Calculated properties

CH3F adsorbed on α-cristobalite SiO2(101) with 2.4 OSiMe3 and 2.4 OH per nm² (coverage 0.61 per nm², intact) was studied in ωB97M-V//r²SCAN+rVV10 (remark: not checked against measurements; one of several forms of this termination), where its E_ads (negative for stable adsorption) equals -0.42 eV.
Al(tBu)3 adsorbed on hydroxylated α-Al2O3(0001), with 15.3 bridging OH per nm² (coverage 0.73 per nm², intact) was studied in RPBE-D3//r²SCAN+rVV10 (remark: not checked against measurements; a bond of the surface opens), where its E_ads (negative for stable adsorption) equals -0.85 eV.
Within rev-vdW-DF2, AlH3(ads) on Mo(110) (remark: this method missed its lab check; some starts fell apart, so it may be short-lived) is found to have an adsorption energy (negative values indicate binding) of -3.19 eV and a ΔEf vs. Al(s) and H2(g) of -1.81 eV.
BH3 adsorbed on Si(111)-(1×1)-H with monolayer H termination of the top Si atoms (coverage 0.87 per nm², intact) was studied in rev-vdW-DF2//r²SCAN+rVV10 (remark: not checked against measurements; counts from the monomer, though the vapour can be largely dimers), where its E_ads (negative for stable adsorption) equals -0.79 eV.
EtOH adsorbed on chlorinated monoclinic HfO2(-111), with 2.3 terminal Cl and 6.9 bridging Cl per nm² (coverage 0.76 per nm², intact) was studied in ωB97M-V//r²SCAN+rVV10 (remark: not checked against measurements), where its E_ads (negative for stable adsorption) equals -0.64 eV.
Within RPBE//rev-vdW-DF2, CH2CHCHCO adsorbed on Rh(111) (remark: the same calculation in rev-vdW-DF2 missed its lab check) is found to have an adsorption energy (negative values indicate binding) of -1.44 eV and a reaction energy to form it from the gases CH4, H2O and H2 of 5.28 eV.
SiCl3I adsorbed on Co/Si-terminated CoSi(100) was studied in RPBE//rev-vdW-DF2 (remark: the same calculation in rev-vdW-DF2 missed its lab check), where its adsorption energy (negative values indicate binding) equals 0.12 eV and its formation energy ΔEf with respect to gaseous HCl, SiH4, HI and H2 equals -2.50 eV.
N2H4 on a β-Si3N4(0001) substrate with NH2 and NH areal densities of 6.0 and 6.0 nm⁻², respectively (coverage 0.67 per nm², intact) was studied in ωB97M-V//r²SCAN+rVV10 (remark: not checked against measurements), where its E_ads (negative for stable adsorption) equals -0.41 eV.